Calculated properties

Calculations on the etch step (*N)2(*NH)SiF + HF(g) → (*N)2SiF2···*NH2 (HF adding across the Si-N back bond (to *NH)) on β-Si3N4(0001) surface with 6.0 NH2 and 6.0 NH groups per nm² (in-plane supercell area: 1.50 nm2) with transition-state theory on RPBE//r²SCAN+rVV10 (remark: r2SCAN+rVV10 missed its lab check on barriers) yield a lg(r/s⁻¹) per free surface site at 250 °C, starting from the gas at a pressure of 1 Torr of -9.9, a lg(r/s⁻¹) per free surface site at 600 °C, starting from the gas at a pressure of 1 Torr of -5.0, a common logarithm of the elementary-step rate constant in s⁻¹ at 25 °C, referenced to the adsorbed state of -15.3, a common logarithm of the elementary-step rate constant in s⁻¹ at 250 °C, referenced to the adsorbed state of -3.4 and a common logarithm of the elementary-step rate constant in s⁻¹ at 600 °C, referenced to the adsorbed state of 3.0. Calculations on Sc on Ga's site next to a vacancy of N in wurtzite GaN [P63mc] (charge -1, spin 1, about Cs symmetry, nucleus: N with 4 Ga at 1.94 to 1.99 Å, 4.33 Å from the atom with the most spin, mean of 2 alike) with PBEsol on HSE06 geometries (remark: the ground state is unsure) yield a ¹⁴N isotropic hyperfine coupling constant of 8.00 MHz, a nitrogen-14 anisotropic hyperfine parameter (A∥ − a)/2 of 0.87 MHz, a ¹⁴N nuclear quadrupole coupling constant of 0.18 MHz and a Voronoi spin population of the atom of 0.038 electrons. Calculations on an O vacancy near the interface of HfO2 on Si(001) (1.0 Å into the amorphous HfO2 from interface 2, the lower (001) face of Si against HfO2, total charge +1, reaction: H in the O vacancy → the vacancy + H on a nearby anion) with r²SCAN + transition-state theory with a kT/h prefactor (remark: one path at one site in one model; not checked against measurements) yield a log10(k_forward [s⁻¹]), ZPE included, at 125 °C of -5.2, a log10(k_forward [s⁻¹]), ZPE included, at 400 °C of 2.4, a log10 k_r (s⁻¹, ZPE-corrected, T = 125 °C) of 6.8 and a log10 k_r (s⁻¹, ZPE-corrected, T = 400 °C) of 9.5. With optB86b-vdW on r²SCAN geometries, we obtain for vacancy-mediated migration of K in TiSi [Pnma] (substituting for Si, with an Si vacancy partner, cell setting b < c < a) (remark: not checked against measurements; the host rearranges differently round the pair and the lone vacancy; in the lowest pair an atom of Ti has filled the Si vacancy and left its own site empty) a solute–vacancy binding energy (positive = attractive) of 1.62 eV. Calculations on the reaction O-SiI3* + NH3 → O-SiI2(NH2)* + HI (co-reactant's ligand exchange; following O-H* + SiI4 → O-SiI3* + HI; the grafted Si is bonded to one O of the surface) on α-cristobalite SiO2(101) with a single-silanol surface concentration of 4.9 × 10¹⁴ cm⁻² (computational cell spanning 1.63 nm^2) with transition-state theory on RPBE//r²SCAN+rVV10 (remark: r2SCAN+rVV10 missed its lab check on barriers) yield a lg(r/s⁻¹) per vacant site for reaction from the gas phase at 100 °C and 1 Torr of -3.6, a lg(r/s⁻¹) per vacant site for reaction from the gas phase at 200 °C and 1 Torr of -2.2, a lg(r/s⁻¹) per vacant site for reaction from the gas phase at 300 °C and 1 Torr of -1.3 and a lg(r/s⁻¹) per vacant site for reaction from the gas phase at 400 °C and 1 Torr of -0.6. Calculations on migration of the O interstitial in Nb2N [P-31m] ([001] direction, where diffusivity is lowest) with r²SCAN+rVV10 + harmonic transition-state theory on rescaled r²SCAN geometries and vibrations (remark: not checked against measurements) yield a log10 of the diffusion coefficient in m²/s at 100 °C of -43.2, a log10 of the diffusion coefficient in m²/s at 400 °C of -26.6, a log10 of the diffusion coefficient in m²/s at 800 °C of -18.9, an effective activation energy of diffusivity, −k_B d(ln D)/d(1/T), at 400 °C of 2.76 eV and a log10 of the diffusion pre-exponential factor D_0 (m²/s) at 400 °C of -5.9. Calculations on the reaction OH* + EtSH → SEt* + H2O (surface group's replacement) on amorphous InGaZnO4 with a surface OH density of 6.9 nm⁻² (computational cell spanning 1.16 nm^2) with HSE06-D3(BJ)//r²SCAN+rVV10 (remark: one patch of a glass that a learned potential made) yield a computed electronic gap of the thin slab model with its surface states prior to the reaction step of 3.01 eV, a highest occupied level of the slab relative to the vacuum level before the reaction of -6.69 eV, an energy of the slab's lowest unoccupied state relative to the vacuum level before reaction of -3.68 eV and a computed band gap E_g of the thin slab with surface states at the transition-state geometry of 3.04 eV. Calculations on a substitutional Ba impurity at the Ge site (Ba_Ge) in α-quartz GeO2 [P3121] with DFT (r2SCAN) (remark: this charge state isn't settled) yield a nearest-neighbour distance d_NN of Ba (neighbour: O), charge +4 of 2.54 angstrom, a Δr(Ba) from the lattice site, q = +4 of 1.53 angstrom, a nearest-neighbour distance d_NN of Ba (neighbour: O), charge +2 of 2.52 angstrom, a Δr(Ba) from the lattice site, q = +2 of 1.73 angstrom, a nearest-neighbour distance d_NN of Ba (neighbour: O), charge 0 of 2.56 angstrom and a Δr(Ba) from the lattice site, q = 0 of 1.33 angstrom. With hybrid DFT (HSE06), we obtain for the Se-Se pair (Se_Si–Se_Si) in diamond cubic Si (charge-state-specific ground-state geometry) (remark: a charge isn't stable at this strain) a strain-induced change in formation energy of the defect in charge state 0, most favourable orientation, (001) biaxial strain of +2% of -261 meV. Calculations on the band of the Hf-O stretch of OH bonded to two Hf (mixed with the Hf-Cl stretch of Cl bonded to Hf; the lower in wavenumber of 2 such; one mode per cell) at the reacting site after the step O-HfCl3* + H2O → O-HfCl2(OH)* + HCl (earlier: HfCl4 binds at O-H and loses Cl as HCl) on amorphous HfO2 with 6.7 OH/nm² (slab model with a cell area of 1.2 nm²) with rev-vdW-DF2 (remark: one small patch, and a learned potential made the glass; the product may have lower forms) yield a bond length averaged over the stretching bonds of 2.268 angstrom. Calculations on an ordered monolayer of the alcohol C10H5F17O (R-OH → RO* + H*, R = 1H,1H,2H,2H-perfluorodecyl, H* on a surface anion) on bare tetragonal SrTiO3(001), SrO-ended (2.2 molecules/nm², 2 per cell) with rev-vdW-DF2 (remark: this kind of calculation missed its lab check; such tilts were far too large) yield an average cant angle of the tails, measured from the surface normal of 55.5 degrees. Calculations on hydrogen at an interstitial site near the junction of monoclinic-phase ZrO2(001) and amorphous SiO2 (distance to interface 1 = 1.5 Å, in a-SiO2, CN(O) = 1 at q = +1, CN(Si) = 1 at q = -1) with TASK (remark: one site in one model; includes a wider rearrangement of the stack; not converged with the cell's size; its depth differs with its charge; the same calculation in HSE06 missed its lab check) yield a height of the +1/-1 charge-state transition level above the valence band maximum of monoclinic ZrO2 of 3.86 eV. With optB88-vdW//rev-vdW-DF2, we obtain for the reaction NiCp(NO)* → Ni(Cp)* + NO* on Al/Ni-terminated NiAl(110) precovered with 4.3 C2H5 per nm² (periodic surface cell of 0.94 square nanometres) (remark: the same calculation in rev-vdW-DF2 missed its lab check on clean surfaces' barriers; the layer rearranges into a higher form than its reference, and a lower one may exist; the barrier may be too high, as the path starts above the reactants' lowest state) a forward activation barrier from the adsorbed reactant of 0.83 eV. With rev-vdW-DF2, we obtain for adsorbed F atom on HfN(100) with mixed Hf–N termination a shortest F-Hf distance (adsorbate F, surface Hf) of 1.96 angstrom. With optB86b-vdW on r²SCAN geometries, we obtain for vacancy-mediated migration of La in MoC [P-6m2] (substitutional on the Mo site, paired with a Mo vacancy, chemical potentials limited by the elemental phases or spontaneous vacancy formation, competing compounds neglected) (remark: the same calculation in r2SCAN missed its lab check; diffusion in real samples may be far faster) an activation energy of diffusion with equilibrium vacancies, Mo-rich of 7.74 eV and an activation energy of diffusion with equilibrium vacancies, C-rich of 7.29 eV. With r²SCAN+rVV10, we obtain for the etch step (*C)3CH + HF(g) → (*C)3CF + H2(g) (HF replacing H) on diamond(111) surface with a full monolayer of H, one per top C atom (lateral cell size: 0.88 nm²) an interatomic distance between the newly bonded C and F atoms in the product of 1.42 angstrom. With LAK on r²SCAN geometries, we obtain for an O atom (bonded to 3 Ga; 3.64 Å from the defect) at interstitial H (charge -1; as a hydroxyl; nearest metals Zn at 2.4 Å, Zn at 2.5 Å, Ga at 2.6 Å, Zn at 2.7 Å and Ga at 3.2 Å) in amorphous Ga-Zn oxide (Ga:Zn = 1:2) (remark: such values missed their lab check; a learned potential made the glass; the structure isn't a minimum in HSE06; metals trap two of the electrons, and in HSE06 such forms are almost never as stable as charge +1; includes a lasting rearrangement of the glass) an electric quadrupole coupling constant C_Q of the O-17 nucleus of 5.10 MHz. With RPBE//rev-vdW-DF2, we obtain for Cl loss from SiH2Cl2* to give SiH2Cl* and Cl* on the Si-terminated (110) facet of Mo3Si already carrying 17.7 Mo adatoms per nm² (periodic surface cell of 1.35 square nanometres) (remark: a reactant or product has no intact minimum; further bonds break past the saddle) a transition-state energy referenced to the vapour-phase reactant of -0.19 eV. With r²SCAN+rVV10, we obtain for a ferroelectric o-phase (Pca21) Hf0.5Zr0.5O2 (001) layer between two grounded W (110) contacts (8 cation planes thick, ordered alloy, bcc W strained to fit the film, abrupt single-domain model, polarization counted from cubic fluorite, with Nb in place of the metal of the electrode's first plane at its top interface, polarized away from the top interface, at the interface that the polarization points away from) (remark: not checked against measurements) an interplanar distance from the film's interfacial cation layer to the nearest electrode plane of 2.90 angstrom, a buckling of the first electrode layer of 0.19 angstrom, a net charge of the nearer electrode half by Bader partitioning, normalised to interface area of 4.91 e/nm², a Bader atomic charge averaged over the film's outermost O atoms of -1.35 e and a maximum vertical offset Δz of the film's O from its outermost cations (positive toward the electrode) of 1.64 angstrom. With G0W0@ωB97X-D3(BJ)//ωB97X-D3(BJ), we obtain for gaseous Ru(acac)3 (name: tris(acetylacetonato)ruthenium) (remark: not checked against measurements) a binding energy of occupied level 31 counted down from the HOMO, degenerate levels counted once of 19.0 eV, a binding energy of occupied level 32 counted down from the HOMO, degenerate levels counted once of 22.3 eV, a binding energy of occupied level 33 counted down from the HOMO, degenerate levels counted once of 23.7 eV, a binding energy of occupied level 34 counted down from the HOMO, degenerate levels counted once of 24.3 eV and a binding energy of occupied level 35 counted down from the HOMO, degenerate levels counted once of 31.1 eV. With rev-vdW-DF2, we obtain for the surface reaction cyclo[C(CH3)(SiI3)CHCHCHCH]* -> cyclo[C(CH3)(SiI2)CHCHCHCH]* + I* on Si-terminated ZrSi2(021) (cell setting with c < a < b) (remark: not checked against measurements) a reaction energy for separately adsorbed reactants and products of -1.49 eV. Calculations on gaseous WO2(OH)(OtBu) (name: (tert-butoxo)(hydroxo)dioxotungsten) with G0W0@ωB97X-D3(BJ)//ωB97X-D3(BJ) (remark: not checked against measurements) yield a binding energy of occupied level 1 counted down from the HOMO, degenerate levels counted once of 11.0 eV, a binding energy of occupied level 2 counted down from the HOMO, degenerate levels counted once of 11.4 eV, a binding energy of occupied level 3 counted down from the HOMO, degenerate levels counted once of 11.8 eV, a binding energy of occupied level 4 counted down from the HOMO, degenerate levels counted once of 12.3 eV, a binding energy of occupied level 5 counted down from the HOMO, degenerate levels counted once of 12.7 eV and a binding energy of occupied level 6 counted down from the HOMO, degenerate levels counted once of 13.1 eV. With hybrid DFT (HSE06), we obtain for O interstitial near the o-Hf0.5Zr0.5O2(100)/a-SiO2 interface (0.4 Å into the orthorhombic Hf0.5Zr0.5O2 from interface 1, bonded to 1 Hf + 2 O at charge +2, bonded to 1 Hf + 1 Si + 1 Zr at charge -2) (remark: one site in one model; the defect moves or rebonds away from this site; its depth differs with its charge; this method missed its lab check) a disproportionation energy U_eff for 2 D^q → D^(q+1) + D^(q−1), q = +1 of 0.06 eV and a disproportionation energy U_eff for 2 D^q → D^(q+1) + D^(q−1), q = 0 of 1.17 eV. Calculations on Ga-site In in the core of the 30° Ga-core Shockley partial in GaP [F-43m] (Burgers vector 1/6⟨112⟩, line along ⟨110⟩, glide plane (111), core structure: glide set, with its core atoms paired along the line, one defect per 15.4 Å of line) with DFT (r2SCAN) (remark: this method missed its lab check in Si) yield a defect–dislocation binding energy at E_F = E_V + 0.42 eV, positive for attraction of 0.25 eV and a defect–dislocation binding energy at E_F = E_V + 1.47 eV, positive for attraction of 0.24 eV. With HSE06 (partly with r²SCAN force constants) + T-matrix and Boltzmann transport, we obtain for interstitial Mg (Mg_i) in zincblende InAs [F-43m] (defects of charge +2 at 1 × 10²⁰ cm⁻³, no scattering by free electrons or holes) (remark: the same calculation in r2SCAN missed its lab check on dopants that give free carriers; the defect's scattering is probably a little low) a lattice thermal conductivity at room temperature with defect scattering from force-constant changes only (defect mass neglected) of 19.2 W/m·K. With r²SCAN molecular dynamics, we obtain for one impact of a neutral 25 eV Ar atom on reconstructed F-terminated a-Al2O3 surface (normal incidence, aimed at a point 0.1 Å from the middle of the widest gap between the top atoms, trajectory passing 0.39 Å from Al 1.4 Å below the top and 1.55 Å from O 0.9 Å below the top, slab at 0 K) (remark: one trajectory, not a mean; a learned potential made the glass) a max. Ar depth relative to the highest host atom (positive below, negative above) of 0.20 angstrom, a minimum over time of the distance from the projectile to the nearest Al atom of 1.52 angstrom, a minimum over time of the distance from the projectile to the nearest F atom of 2.32 angstrom, a minimum over time of the distance from the projectile to the nearest O atom of 1.97 angstrom, a highest single-atom aluminum recoil energy in the target of 8.08 eV and a highest single-atom oxygen recoil energy in the target of 8.08 eV. Calculations on polar orthorhombic (Pca21) Hf0.5Zr0.5O2 with La on 12.5% of the cation sites and Mo on 6.25% of the cation sites (zero pressure, one Hf13Zr13La4Mo2O64 SQS) with DFT (r2SCAN) (remark: not checked against measurements; uncertain, as one strain is very soft) yield a Hill bulk modulus, B_H of 149 GPa and a G_VRH of 73 GPa. With optB88-vdW on rev-vdW-DF2 geometries, we obtain for an ordered monolayer of the alcohol C10H5F17O (R-OH → RO* + ½ H2, R = 1H,1H,2H,2H-perfluorodecyl) on pristine Cu(111) (3.64 molecules/nm², 2 per cell) (remark: not checked against measurements; noisy by about 0.05 eV) a substrate work function before coating of 5.06 eV. Calculations on an O atom (bonded to 3 In and 1 Zn; 3.08 Å from the defect) at an O vacancy (charge +2; the missing O was bonded to 4 In; nearest metals In at 2.3 Å, In at 2.4 Å, In at 2.4 Å, Zn at 2.8 Å and In at 3.3 Å) in amorphous In-Ga-Zn-O (In:Ga:Zn = 1:1:2) with DFT (r2SCAN) (remark: such values missed their lab check; a learned potential made the glass; includes a lasting rearrangement of the glass) yield an electric quadrupole coupling constant C_Q of the O-17 nucleus of 2.81 MHz and an EFG asymmetry parameter η of 0.41. With r²SCAN+rVV10, we obtain for Ta on S's site in free-standing monolayer 2H-MoS2 (remark: a lower bound, as the guest's own compounds aren't counted; not checked against measurements) a formation energy of the neutral defect under Mo-rich conditions, with μ_Ta referenced to bcc Ta of 3.59 eV and a formation energy of the neutral defect under S-rich conditions, with μ_Ta referenced to bcc Ta of 4.97 eV. Calculations on an interstitial O atom close to the interface of amorphous HfO2 with single-layer MoS2 (0.1 Å into the monolayer MoS2 from interface 1, bonded to 1 S at charge 0, bonded to 1 H + 1 Hf at charge -2) with TASK (remark: one site in one model; a metastable level in HSE06; the defect moves or rebonds away from this site; the same calculation in HSE06 missed its lab check) yield an E_t − E_V (-1/-2, ML MoS2) of 0.97 eV. Calculations on tetragonal (P4mm) PbTiO3(001) sandwiched between short-circuited Al(001) electrodes (16 cation planes thick, ending in TiO2 below and PbO above, fcc Al strained to fit the film, abrupt single-domain model, at the top electrode) with PBEsol with a finer k-mesh on r²SCAN+rVV10 geometries (remark: the same calculation in r2SCAN+rVV10 missed its lab check; carriers spilled into the film in r2SCAN+rVV10, so barriers and fields reflect a pinned band edge, not the interface; an electrode reconstructed; sensitive to the k-mesh; includes any change in the interface's bonding) yield an electron barrier change ΔΦ_n upon polarization switching (away from the electrode minus toward it) of 0.02 eV.